First-principles data

| Crystal | Space group | Case | Functional | Remark | Substitution energy E_sub [eV] |
|---|---|---|---|---|---|
| monoclinic HfSnS₂Se₂ | No. 6 | Ti on the Hf site (Ti(Hf)), site fraction 1/4 | PBE+D3(BJ) | - | 0.9 |
| rhombohedral ScInGa₂O₆ | No. 146 | Cd on the In site (Cd(In)), site fraction 1/4 | GGA-PBE | - | 2.9 |
| hexagonal NbSnS₂ | No. 194 | N on the S site (N(S)), site fraction 1/16 | GGA-PBEsol | - | 1.3 |
| GeSi3 | P-4m2 | As substituting for Ge, 1 in 8 | GGA-PBEsol | - | 0.4 |
| cubic Li₂MgSi | No. 215 | Zn on the Li site (Zn(Li)) (site 1 of 3), site fraction 1/16 | r²SCAN | doubtful | 1.0 |
| trigonal SrBi₂O₆ | No. 162 | N on the O site (N(O)), site fraction 1/18 | AM05 | doubtful: it includes the strain energy of another functional's geometry | 4.5 |
| hexagonal TiPdGe | No. 189 | Sb on the Ge site (Sb(Ge)) (next to 6 Pd and 3 Ti), site fraction 1/9 | GGA-PBEsol | - | 0.6 |
| rhombohedral Zr₄MoC₅ | No. 166 | W on the Zr site (W(Zr)) (site 1 of 2), site fraction 1/12 | r²SCAN | doubtful: it includes the strain energy of another functional's geometry | 2.3 |
| trigonal SnSi₅Ge₆ | No. 156 | B on the Si site (B(Si)) (site 3 of 5), site fraction 1/15 | GGA-PBEsol | doubtful: it includes the strain energy of another functional's geometry | 0.6 |
| trigonal SnSi₄C₅ | No. 156 | B on the C site (B(C)) (site 3 of 5), site fraction 1/15 | MACE-MPA-0 (machine-learned potential) | - | 1.6 |
| Sn3SiGe4 | P-43m | Sb substituting for Sn, 1 in 12 | GGA-PBE | - | 0.5 |
| rhombohedral Mg₃CdS₄ | No. 160 | In on the Cd site (In(Cd)), doped at 1 in 4, biaxially strained by -1.5% in the (111) plane | GGA-PBEsol | - | 1.3 |